Er2Co(SO4)2(TeO3)2 in P-1 by r2SCAN+U → bulk modulus 52 GPa
U6Co in I4/mcm by r2SCAN meta-GGA → calculated band gap with spin-orbit coupling 0.00 eV [experiment: band gap 0 eV (D2_c, a metal, no gap)]
FeSn$_{2}$B$_{2}$O$_{6}$ in C2/m by r2SCAN+U+rVV10 → electrons per atom (filled shells, B 2p) 1.0, band centre from the valence band top (filled shells, B 2p) -6.35 eV, electrons per atom (filled shells, O 2p) 5.0, band centre from the valence band top (filled shells, O 2p) -4.69 eV
KPSeS2 in Immm by r2SCAN+rVV10 → nearest neighbours (P–S) 1.98 Å, nearest neighbours (P–Se) 2.30 Å, nearest neighbours (K–S) 3.40 Å
GaInIrSr in R3m by r2SCAN meta-GGA → mean Bader basin volume (Sr) 20.7 Å³, mean Bader basin volume (Ir) 29.8 Å³, mean Bader basin volume (In) 28.1 Å³, mean Bader basin volume (Ga) 18.4 Å³
PtRh$_{2}$Fe$_{5}$ in I4/mmm by r2SCAN meta-GGA → calculated band gap 0.00 eV
Fr2SrNb2O7 in C2/m by r2SCAN meta-GGA → energy above hull 9 meV/atom, density 6.73 g/cm³, formation energy with spin-orbit coupling -2.801 eV/atom
In$_{4}$GeS$_{4}$ in Pa$\bar{3}$ by r2SCAN meta-GGA → gap slope with pressure 82.8 meV/GPa, calculated gap slope with log volume -2.71 eV, calculated least direct gap slope with log volume -2.71 eV, hydrostatic bulk modulus 32.8 GPa
quadruple perovskite Cr$_{4}$Cu$_{3}$BiO$_{12}$ in Im$\bar{3}$ by r2SCAN+U → interband ε2 (3 eV) 4.0, interband ε2 (5 eV) 6.9
Bi$_{2}$Te$_{3}$ (bismuth telluride) in R$\bar{3}$c by r2SCAN+rVV10 → band centre from the valence band top (filled shells, Te 5p) -2.08 eV
AgCu7F12 in Im-3 by r2SCAN meta-GGA → net moment 0.20 μB per atom
RbTl2MoF6 in P21/c by r2SCAN+U → mean Bader charge (Rb) 0.91 e, mean Bader charge (Tl) 0.87 e, mean Bader charge (Mo) 2.15 e, mean Bader charge (F) -0.80 e
In$_{2}$Pd$_{6}$B in P4/mmm by r2SCAN meta-GGA → electrons per atom (filled shells, B 2p) 2.3, band centre from the Fermi level (filled shells, B 2p) -5.59 eV
NaSi (sodium silicide) in C2/c by r2SCAN shifted to the HSE06 gap → refractive index at 589 nm (along b) 3.79, refractive index at 589 nm (at 55° from a) 3.82, refractive index at 589 nm (at 27° from c) 4.13
ThCuTlTe$_{3}$ in Cmcm by r2SCAN + spin-orbit coupling → valence spin splitting 0.00 meV, valence spin splitting coefficient α 0.00 eV Å, conduction spin splitting 0.00 meV, conduction spin splitting coefficient α 0.00 eV Å
Pd$_{4}$LaSi$_{2}$ in P4$_{2}$/mnm by r2SCAN meta-GGA → mean Bader charge (La) 1.57 e, mean Bader charge (Pd) -0.53 e, mean Bader charge (Si) 0.27 e
Sn$_{2}$AlPd$_{6}$ in P$\bar{6}$2m by r2SCAN meta-GGA → unscreened plasma energy of free electrons 5.44 eV, least unscreened plasma energy over polarisations 5.36 eV, lowest plasmon 17.53 eV, sunlight absorbed by an opaque piece 41 %, daylight through a 10 nm film 21 %, width of hyperbolic range 0.00 eV
NpOF4 in I4/m by r2SCAN+rVV10 → electron mass (along c) 1.4 m_e
AgPdF6 in P-1 by r2SCAN meta-GGA → mean electron mass 12.00 electron masses
Au2In in Cmc21 by r2SCAN meta-GGA → permittivity at 633 nm (ε1) -25, permittivity at 633 nm (ε2) 23
UMgF$_{6}$ in Fm$\bar{3}$m by r2SCAN+U → energy above hull 53 meV/atom, density 4.31 g/cm³
KH$_{3}$S in Pmc2$_{1}$ by r2SCAN+rVV10 shifted to the HSE06 gap → onset of direct absorption at 1 per μm 5.22 eV, calculated onset above band gap 0.53 eV, onset of direct absorption at 10 per μm 5.33 eV, direct absorption at 589 nm 0.00 per μm, efficiency of an ideal solar cell 0.5 μm thick by direct absorption 0.0 %
GaIr$_{3}$Hf$_{3}$Ge$_{2}$ in P$\bar{6}$2m by r2SCAN meta-GGA → states at Fermi level with spin-orbit coupling 0.33 per eV per atom
Zn$_{2}$RhHf in Pmmn by r2SCAN meta-GGA → resistivity times mean free path along worst axis 16.4 ×10⁻¹⁶ Ω m²